Computed values

r²SCAN+SOC run on Pt7Cu2 (space group P-31m), neutral Cu vacancy, 27-atom cell finished: density of states within about 0.4 eV of the Fermi level = 1.019 states/eV per atom
MS-PBEl run on Fe3Sn (space group Fm-3m), Zn substituting for Fe (next to 4 Fe and 4 Sn), 4.17% Zn finished: density of states within about 0.4 eV of the Fermi level = 0.767 states/eV per atom, spin polarisation near the Fermi level = -44.68 %, net spin moment of the cell = 52.42 μB, largest spin moment on one atom = 2.620 μB